DFT results

## Gd$_{3}$SbO$_{7}$ in Cmcm
HSE results
electronic permittivity: 3.89
refractive index: 1.97
birefringence: 0.007
reflectance below the gap: 0.107
electronic polarisability: 17.7 Å³ per formula unit

## CsAgO in I4/mmm
HSE results
electronic permittivity: 3.50
refractive index: 1.87
birefringence: 0.156
reflectance below the gap: 0.092
electronic polarisability: 8.53 Å³ per formula unit

## YAsS$_{3}$ in Ama2
HSE results
electronic permittivity: 5.47
refractive index: 2.34
birefringence: 0.047
reflectance below the gap: 0.161
electronic polarisability: 19.2 Å³ per formula unit

## KLaSi(CN$_{2}$)$_{4}$ in P2$_{1}$2$_{1}$2
r²SCAN results
electronic permittivity: 3.05
ionic permittivity: 4.00
refractive index: 1.75
birefringence: 0.340
reflectance below the gap: 0.074
electronic polarisability: 24.1 Å³ per formula unit